Calculated properties

Within r²SCAN+rVV10 shifted to the HSE06 gap, RbLiTeS3 (Cmcm, #63) is found to have a calculated excess of the optical onset over the energy gap of 0.27 eV, a threshold energy for direct absorption of 10 per micrometer of 0.68 eV, an α_direct at λ = 589 nm of 7.0 per μm and a maximum theoretical PV efficiency for a 0.5-micrometer-thick absorber (direct absorption only) of 5.0 %. BaYbMgAs2 (Cmc21, #36) was studied in r²SCAN+rVV10, where its density of states at the Fermi level equals 0.30 per eV per atom. Ca4PtAg3 (Pm, #6) was studied in r2SCAN (remark: metallic, and in good metals electrons carry most of the heat), where its Pugh's ratio B/G equals 2.23, its speed of sound (longitudinal) equals 3.61 km s⁻¹, its sound velocity vT (shear mode) equals 1.91 km s⁻¹, its vm equals 2.14 km s⁻¹, its Debye temperature θD equals 216 K and its minimum lattice thermal conductivity κ_min equals 0.48 W/(m·K). RbKAg2Br4 (I222) was studied in r²SCAN+rVV10, where its Br quadrupolar coupling magnitude equals 177 MHz and its highest zero-field quadrupole resonance frequency of the Br nuclei equals 88.5 MHz. Cs2LiCrO4 (Cc, #9) was studied in r²SCAN+U, where its conduction-band effective mass equals 20.00 mₑ. Within r2SCAN, Hf2TiIr3 (Immm, #71) is found to have a bare plasma frequency ωpl of 3.77 eV, a vF,rms of 5.08 ×10⁵ m/s, a ρλ of 18.9 ×10⁻¹⁶ Ω m², a minimum plasma frequency of 2.58 eV, a maximum plasma frequency of 4.28 eV and a product of resistivity and electron mean free path along the most favourable axis of 15.1 ×10⁻¹⁶ Ω m². Within r²SCAN+rVV10, YbInI4 (P2/m) is found to have an unsigned on-site spin magnetic moment (Yb, w/ SOC) of 0.26 μ_B. Within r2SCAN, Sc2Se (Cmcm, #63) is found to have an optical dielectric constant (real part, 633 nm) of 2.8 and an imaginary relative permittivity (2nk) at 633 nm of 14. Within r2SCAN, Sm3BiO3 (C2/m, #12) (remark: 4f levels left out) is found to have a crystal density of 8.28 g cm⁻³. K6InP3 (P1, #1) was studied in r²SCAN+rVV10, where its calculated band gap equals 1.2 eV. Within r2SCAN, Sc3ZrZn2 (P4/mmm, #123) is found to have a bare plasma frequency ωpl of 3.27 eV, a vF,rms of 3.01 ×10⁵ m/s, a ρλ of 15.2 ×10⁻¹⁶ Ω m², a minimum plasma frequency of 2.30 eV, a maximum plasma frequency of 3.66 eV and a product of resistivity and electron mean free path along the most favourable axis of 12.6 ×10⁻¹⁶ Ω m². MnHfTe4 (P2/m, #10) was studied in r²SCAN+rVV10, where its Hf quadrupolar coupling magnitude equals 599 MHz and its highest zero-field quadrupole resonance frequency of the Hf nuclei equals 116 MHz.